When CuRh5(110) [C2/m, No. 12] (film 13.6 angstroms in thickness) is calculated with BEEF-vdW, the density of states N(E) averaged over approximately E_F ± 0.2 eV is 1.721 states/eV per atom. We ran r2SCAN meta-GGA on AlAuZr [F-43m, No. 216] and found that its VRH shear modulus G is 60.11 GPa, its aggregate Young's modulus Y (VRH) is 155.8 GPa, its elastic constant C11 is 193.6 GPa, its elastic constant C12 is 94.42 GPa, its elastic constant C44 is 68.34 GPa and its isotropic Poisson ratio (VRH) is 0.296. We ran DFT (PBEsol) on NiPt4U [F-43m, No. 216] and found that its ρ is 18.07 g/cm3, its mean nearest-neighbour (NN) spacing is 2.738 Å, its unit-cell parameter a is 7.343 Å, its Pt–neighbour distance averaged over the 6 closest atoms is 2.596 Å and its Ni–neighbour distance averaged over the 6 closest atoms is 3.043 Å. We ran BEEF-vdW on the (110) surface of MgSc5Zn4 [P4/mmm] (9.3 Å film) (remark: doubtful: it includes the strain energy of another functional's geometry) and found that its specific surface energy is 1.29 J m-2. We ran r2SCAN meta-GGA on BaIrO6Sc(11-20) [P312, No. 149] (film 8.0 angstroms in thickness) and found that its electron work function is 6.08 eV. We ran DFT (PBEsol) on Ga3LaPt [I4mm, No. 107] and found that its V/N is 19.6 Å³ per atom. When a neutral H vacancy in gamma-H4IN (simulation box of 48 atoms) is calculated with HSE06+D3, the calculated maximum gap around the Fermi energy is 2.833 eV, the calculated occupied-unoccupied gap is 1.777 eV, the M_tot per cell is 1 μ_B and the maximum site-projected spin moment is 0.433 μ_B. Measurements on undoped V2O5 (orthorhombic, Pmmn) find a band gap of 2.24 eV (semiconducting state, below transition temperature). When Ge substituting for O (site 5 of 5) in β-V2O5 [P21/m] (1 in 20) is calculated with HSE06+D3(BJ) (remark: doubtful), the calculated maximum gap around the Fermi energy is 1.023 eV. We ran GAM on substitutional Bi on the Mg site in magnesium cyanamide [R-3m, No. 166] (1-in-8 replacement) and found that its energy of substitution is 5.32 eV. When substitutional P on the Ge site (site 3 of 6) in Ge5Sn [P-4m2, No. 115] (1-in-20 replacement) is calculated with r²SCAN+rVV10, the density of states N(E) averaged over approximately E_F ± 0.4 eV is 0.152 states/eV per atom. When BiIn2Sr [Pmmn, No. 59] is calculated with HSE06 hybrid DFT (remark: doubtful: it includes the strain energy of another functional's geometry), the E_f is -0.38 eV/atom. When CsNaSbTl [R3m, No. 160] is calculated with r2SCAN meta-GGA, the calculated E_gap is 0.68 eV.